Computed values

## LiY$_4$CuO$_8$ (space group Cmmm)
r2SCAN shifted to the HSE06 gap results
calculated onset above band gap: 0.75 eV
onset of direct absorption at 10 per μm: 3.33 eV
direct absorption at 589 nm: 0.00 per μm
efficiency of an ideal solar cell 0.5 μm thick by direct absorption: 4.5 %

## Ir$_2$Al$_9$ (space group P2$_1$/c)
r²SCAN results
mean interband ε2 from 800 to 2500 nm: 34

## CsGa(SeO$_3$)$_2$ (space group C2/m)
r2SCAN shifted to the HSE06 gap results
refractive index at long wavelengths: 1.77
electronic permittivity: 3.15
refractive index at 589 nm: 1.80
birefringence at long wavelengths: 0.099
birefringence at 589 nm: 0.107
Abbe number: 42

## RaCrF$_4$ (space group I4/mcm)
r2SCAN+U results
field gradient Vzz (Ra): 11.8 ×10²¹ V/m²
field gradient's asymmetry (Ra): 0.00
field gradient Vzz (Cr): 2.82 ×10²¹ V/m²
field gradient's asymmetry (Cr): 0.17
quadrupole coupling size (Cr): 10.2 MHz
highest NQR line (Cr): 5.15 MHz

## Mg$_2$OSe (space group Pmmn)
r2SCAN with spin–orbit coupling results
valence spin splitting: 0.00 meV
valence spin splitting coefficient α: 0.00 eV Å
conduction spin splitting: 0.00 meV
conduction spin splitting coefficient α: 0.00 eV Å

## LaAu6In2 (space group Immm)
r²SCAN results
mean Bader charge (La): 1.74 e
mean Bader charge (Au): -0.56 e
mean Bader charge (In): 0.81 e

## NH4Mg(HSO4)(SO4)·2H2O (space group P-1)
r2SCAN+rVV10 results
mean electron mass: 0.53 m_e

## BaMnO$_3$ (space group P$\bar{6}$m2)
HSE06 results
calculated least direct gap: 3.50 eV

## K3Dy2YO6 (space group C2/m)
r²SCAN results
remark: 4f levels left out
energy above hull: 0.0 meV/atom
density: 5.43 g/cm³

## WAs$_2$ (space group C2/m)
r²SCAN results
absorption of a small sphere in water (400 to 700 nm): 7.5 μm²/μm³
absorption of a small sphere in water (700 to 1350 nm): 4.6 μm²/μm³

## Rh2(SeO3)3 (space group P63/m)
r2SCAN with spin–orbit coupling results
r2SCAN gap with the coupling: 1.86 eV

## SrRhSn$_4$ (space group Cmcm)
r²SCAN results
nearest neighbours (Rh–Sn): 2.60 Å
nearest neighbours (Sn–Sn): 3.10 Å
nearest neighbours (Sr–Sn): 3.33 Å

## Y$_2$CoAu (space group P4/mmm)
r²SCAN results
states at the Fermi level per eV per atom of its element (Y 4d): 0.50
states at the Fermi level per eV per atom of its element (Co 3d): 0.27
states at the Fermi level per eV per atom of its element (Au 5d): 0.060

## SmZrF7 (space group P21/c)
r²SCAN results
mean Bader charge (Sm): 2.45 e
mean Bader charge (Zr): 2.91 e
mean Bader charge (F): -0.77 e

## La$_2$MgIr$_3$P$_4$ (space group P$\bar{4}$m2)
r²SCAN results
mean Bader charge (La): 1.59 e
mean Bader charge (Mg): 1.63 e
mean Bader charge (Ir): -0.77 e
mean Bader charge (P): -0.62 e

## Ti$_{10}$NiSb$_5$ (space group I422)
r²SCAN results
states at the Fermi level: 0.69 per eV per atom

## SrIrCuGe$_2$ (space group I$\bar{4}$m2)
r²SCAN results
electrons per atom (filled shells, Ge 4p): 3.2
band centre from the Fermi level (filled shells, Ge 4p): -3.46 eV

## MnAu$_2$Zn$_5$ (space group I4/mmm)
r²SCAN results
remark: metallic, and in good metals electrons carry most of the heat
bulk over shear modulus: 2.76
longitudinal sound speed: 3.83 km/s
transverse sound speed: 1.89 km/s
mean sound speed: 2.12 km/s
Debye temperature: 257 K
minimum lattice thermal conductivity: 0.70 W/(m K)

## Sm$_6$RuO$_{12}$ (space group R$\bar{3}$)
r²SCAN results
electron density of states mass: 5.9 m_e
effective density of conduction states at 300 K: 3.6e+20 per cm³
distance to the next conduction band of its spin: 3.42 eV
distance to the conduction bottom of the other spin: 0.73 eV
hole mass: 4.1 m_e
hole density of states mass: 5.1 m_e

## LaAgAl (space group P-62m)
r²SCAN results
electrons per atom (filled shells, La 5d): 2.3
band centre from the Fermi level (filled shells, La 5d): -2.05 eV
electrons per atom (filled shells, La 4f): 0.2
band centre from the Fermi level (filled shells, La 4f): -1.63 eV
electrons per atom (filled shells, Ag 4d): 9.7
band centre from the Fermi level (filled shells, Ag 4d): -5.55 eV

## TlCa$_2$AcTe$_4$ (space group P2/m)
r2SCAN+rVV10 results
nearest neighbours (Ca–Te): 3.17 Å
nearest neighbours (Ac–Te): 3.31 Å
nearest neighbours (Tl–Te): 3.35 Å

## Zr$_3$FeIr$_2$Ga$_2$Al (space group Cm), 193Ir Mössbauer spectrum
r²SCAN results
mean isomer shift against Ir metal: 1.28 mm/s

## Pd$_9$InBi$_2$ (space group P4/mmm)
r²SCAN results
mean Bader charge (Pd): -0.25 e
mean Bader charge (In): 0.82 e
mean Bader charge (Bi): 0.70 e

## C6H20CoN2O12 (space group P-1)
r2SCAN+U+rVV10 results
site moments (Co): 2.62 μB